First-principles data

amorphous multicomponent oxide with In, Ga and Zn cations in a mole ratio of 1:4:1, O atom (bonded to 3 In; 3.97 Å from the defect) at an O vacancy holding two H (charge 0; as two H on metals; the missing O was bonded to 3 Ga; nearest metals Ga at 1.8 Å, Ga at 2.0 Å, Ga at 2.4 Å, Ga at 2.8 Å and Zn at 3.2 Å)
functional: LAK on r²SCAN geometries
remark: such values missed their lab check; a learned potential made the glass
¹⁷O quadrupole coupling constant (C_Q): 5.91 MHz

non-crystalline In-Ga oxide of metal composition In:Ga = 1:1, O atom (bonded to 2 In and 1 Ga; to 4 In without the defect; 1.97 Å from the defect) at an O vacancy (charge +2; the missing O was bonded to 1 In and 2 Ga; nearest metals Ga at 1.8 Å, In at 2.3 Å, Ga at 2.7 Å, Ga at 2.8 Å and In at 3.2 Å)
functional: LAK on r²SCAN geometries
remark: such values missed their lab check; a learned potential made the glass; includes a lasting rearrangement of the glass
¹⁷O quadrupole coupling constant (C_Q): 3.10 MHz